Computed values

Within HISS, monoclinic Al3Si2Y2 (space group No. 12) (-2.4% biaxial strain in the (100) plane) is found to have an average DOS within approximately ±0.2 eV of the Fermi level of 0.240 states/eV per atom.

Hf2TiRu (space group P4/mmm) was studied in r2SCAN+SOC, where its average DOS within approximately ±0.2 eV of the Fermi level equals 1.170 states/eV per atom.

Within SCAN+rVV10, tetragonal In2Mg2PdPtZr2 (space group No. 115) is found to have an average DOS within approximately ±0.2 eV of the Fermi level of 0.328 states/eV per atom.

monoclinic B4N2PSb (space group No. 8) was studied in vdW-DF-cx, where its average DOS within approximately ±0.2 eV of the Fermi level equals 0.144 states/eV per atom.

cubic CHfRu3 (space group No. 221) was studied in WC, where its average DOS within approximately ±0.2 eV of the Fermi level equals 0.291 states/eV per atom.

Within HISS, tetragonal LiNi8 (space group No. 139) is found to have an average DOS within approximately ±0.2 eV of the Fermi level of 0.218 states/eV per atom, a spin polarization near the Fermi level of -13.27 % and a largest local magnetic moment (spin contribution) of 0.945 μ_B.

Within LDA, In3Te4 (space group R-3m) (+1.6% uniaxial strain along [1-100]) is found to have an average DOS within approximately ±0.2 eV of the Fermi level of 0.216 states/eV per atom.

Within GGA-PBEsol, tetragonal As2CaNi2 (space group No. 129) (remark: doubtful: the k-mesh, or the interpolation on it, may be too coarse) is found to have an average DOS within approximately ±0.2 eV of the Fermi level of 0.598 states/eV per atom.